Compound & System & Theory & Remark & Total electron-impact ionization cross section at 8 eV [Å²] & Total electron-impact ionization cross section at 10 eV [Å²] & Total electron-impact ionization cross section at 12 eV [Å²] & Total electron-impact ionization cross section at 15 eV [Å²] & Total electron-impact ionization cross section at 20 eV [Å²] & Total electron-impact ionization cross section at 30 eV [Å²] \\
\hline
gaseous Ta(NtBu)Br & name: bromo(tert-butylimido)tantalum & binary-encounter-Bethe (BEB) theory on G0W0 levels//ωB97X-D3(BJ) & not checked against measurements; a ground state's spin is unsure; spin-contaminated & 0.233 & 0.953 & 2.26 & 5.48 & 11.1 & 18.3 \\
gaseous Cu(PMe3) & name: (trimethylphosphine)copper & binary-encounter-Bethe (BEB) theory on G0W0 levels//ωB97X-D3(BJ) & not checked against measurements & 1.37 & 2.33 & 3.27 & 4.91 & 8.51 & 13.5 \\
gaseous ScCp3 & name: tris(cyclopentadienyl)scandium & binary-encounter-Bethe (BEB) theory on G0W0 levels//ωB97X-D3(BJ) & not checked against measurements & 0.316 & 2.07 & 4.38 & 9.22 & 17.9 & 30.3 \\
gaseous MoCpH(CO)2 & name: dicarbonyl(cyclopentadienyl)hydridomolybdenum & binary-encounter-Bethe (BEB) theory on G0W0 levels//ωB97X-D3(BJ) & not checked against measurements; a ground state's spin is unsure & 0.251 & 1.15 & 2.63 & 5.03 & 10.2 & 17.6 \\